DFT results

Crystal  Space group  Case  Functional  Result  expt.
hcp cobalt  P63/mmc  -  MGGAC  average DOS within approximately ±0.4 eV of the Fermi level 0.878 states/eV per atom; spin polarisation of the electronic states near the Fermi level -68.63 %; maximum local spin moment 1.847 μB  ordered moment 1.72 μB (for Co, 0 K, neutron diffraction)
PtCo3Al4  Im-3m  -  rVV10  formation energy from the elements -0.6 eV/atom  -
NbS2Br2  -  I substituting for Br in a sheet, 1 in 12  hybrid DFT (HSE06)  calculated max. energy gap near EF 2.625 eV; calculated energy separation between the highest filled and lowest empty states 2.625 eV  -
La3ZnN  -  (11-20) slab, approximately 11 Å thick, indexed in the ordered unit cell, with Lu on the outermost La sites  DFT (PBEsol)  workfunction 2.7 eV  -